First-principles data

[DFT-HSE06] C5O10BCl3 (No. 1): theoretical band gap E_g = 6.62 eV